We ran r²SCAN on CuMoF6 [P-3, No. 147] (remark: doubtful) and found that its calculated electronic band gap is 0.00 eV.
We ran PET-OMAD-S (machine-learned potential) on CdHg2S2Se [R3m, No. 160] (biaxially strained by -0.75% in the (0001) plane) and found that its volume per atom is 26.0 Å³/atom.
We ran r²SCAN on ordered Hf0.25Zr0.5Ti0.25N [Pmmm, No. 47] and found that its volume per atom is 11.4 Å³/atom.
When Cu2TiO4 [Fd-3m, No. 227] is calculated with MACE-MPA-0 (machine-learned potential) (remark: without LO-TO splitting), the top zone-centre optical mode is 661 cm⁻¹.
When C3H12AlN [R3m, No. 160] (biaxially strained by +3.6% in the (11-20) plane) is calculated with HSE06+D3, the calculated direct band gap is 6.719 eV, the hole conductivity effective mass (directional harmonic mean) is 3.378 m0, the strain energy Es is 0.246 meV per atom and the avg. in-plane stress (+ = tension) is 0.281 GPa.
When PuSe2 [P4/nmm] (+1% biaxial strain in the (001) plane) is calculated with r²SCAN, the total magnetic moment per atom is 1.63 Bohr magnetons per atom.
When Ti3VN4 [Cmmm] is calculated with GFN1-xTB (tight binding), the incompressibility is 226 GPa.
We ran LDA on ordered Cs0.5K0.5Te0.5Se0.5 [P3m1, No. 156] (+2.4% strain along [11-20], no Poisson relaxation) and found that its strain energy Es is 1.929 meV per atom and its stress along the uniaxial loading direction (positive for tension) is 0.665 GPa.